Computed values

cubic hafnium tungstate by DFT (r2SCAN) -> calculated smallest direct band-gap energy Eg,dir 4.47 eV
In3AlSb4 (P-43m) by r2SCAN+rVV10 -> G-modulus 24 GPa, modulus of elasticity in tension 63 GPa
Zn32O16SeS15 (I-4) by r2SCANh -> enthalpy of formation -1.3 eV/atom
CaNb3O6(101) slab (Immm) by RPBE -> adsorption energy of atomic hydrogen at the GGA-RPBE level -0.10 eV
zinc-blende CdS (F-43m) by r2SCAN+rVV10 -> magnetic moment per atom 0.0 μ_B/atom
Na2SrMnV2O8 (P2_1/c), interstitial Ti atom (Ti(i)) by r2SCAN+U (remark: with one V atom pushed out of its site, with the framework broken) -> E_bind (single Ti interstitial) 0.22 eV
CdZn4Se4S (Imm2), substitutional As on the Se site (As(Se)) by r2SCAN, against HSE06's band edges -> min(ET − EV, EC − ET) for the deepest defect level 0.69 eV, dopant acceptor level above the VBM 0.69 eV
Na6Sn2Se7 (C2/c), neutral Se vacancy (V(Se)), Se-rich conditions by r2SCAN+rVV10 -> defect formation energy 1.0 eV
Ge3Si13 (P1) by DFT (r2SCAN) -> bulk modulus K 92 GPa
Zr3N (R-3c), compare: mixture by LDA against the same mixture relaxed again -> E(compound) − E(competing-phase mixture) in DFT-LDA 9 meV atom⁻¹
Cr2V3O12 (Pbcn) by DFT (r2SCAN) -> calculated energy band gap 0.0 eV
YNi5B2(103) slab (Immm) by DFT (r2SCAN) (remark: on (103), nearest to Ni) -> Ea(H2S* dissociation, r2SCAN) 0.33 eV, ETS for H2S dissociation in r2SCAN -0.673 eV
thallium antimony telluride (TlSbTe2) (R-3m), (21-34) facet by DFT (r2SCAN) -> specific surface energy 0.2 J/m2
Tb5Pd2Bi (I4/mcm) by DFT (r2SCAN) -> bulk modulus K 66 GPa
HoIn (Pm-3m), (221) surface by DFT-PBEsol -> vacuum work function 3.6 eV
ScMo2O6 (P-1) by r2SCAN+U+rVV10 -> volume 12 Å³ per atom